## magnesium tin arsenide (Mg2SnAs2) (P-3m1), (0001) surface
r2SCAN+rVV10 results
ionization potential (IP): 4.13 eV

## Ge4Se5Sn (R3m), (10-14) surface
r2SCAN+rVV10 results
surface formation energy: 0.44 J/m^2

## NaZnGa3As2Se2 (P3m1)
r2SCAN results
volume: 23.1 Å³/atom

## As2Ba3O8 (R-3m), temperature: 300
derived from AMSET without the carriers' screening of phonons (r2SCAN's bands fitted to HSE06's, with spin-orbit coupling), and from the phonons' Boltzmann equation (r2SCAN) results
ZT_max (n-type, T = 900 K, κph scaled from 300 K): 0.2

## ScWB4 (Cmmm), (131) surface
r2SCAN results
work function φ: 4.40 eV

## As13Cu3Ge3K4Zn4 (R3)
r2SCAN results
ρ: 5.06 g/cm^3
formation energy with respect to competing phases: 68 meV per atom
E_coh: 2.86 eV/atom
DOS at the Fermi level: 0.02 per eV per atom

## platinum hafnium oxide (PtHfO4) (Imma)
fully quasi-harmonic phonons in HSE06 (with r2SCAN's k-mesh correction) results
average linear thermal expansion coefficient at 300 K (HSE06, full QHA): 3.1 10⁻⁶/K

## TlNbO3 (Fd-3m), (211) surface
r2SCAN results
surface formation energy: 0.63 J/m^2

## BBe2CuS4 (Pmn21)
HISS results
computed electronic band gap at the HISS level: 4.14 eV
computed difference between the lowest direct and fundamental band gaps (E_dir − Eg) in HISS: 0.24 eV

## hafnon (HfO4Si)
r2SCAN results
mean sound velocity (Debye average): 4.47 km s⁻¹
maximum sound velocity over all directions: 8.49 km s⁻¹
lowest elastic wave velocity along any direction: 2.78 km s⁻¹
polycrystalline specific acoustic impedance ρv_L: 52.0 MRayl
κ_min (Cahill, 300 K): 1.37 W/m-K

## zinc indium phosphide (Zn15In2P12) (F222)
DD-r2SCANH with spin-orbit coupling results
computed energy band gap: 0.93 eV

## Al2Cs4O6 (C2/m)
r2SCAN0 results
computed Eg (direct): 3.91 eV
ρ: 4.41 g/cm^3
formation energy with respect to competing phases: 59 meV per atom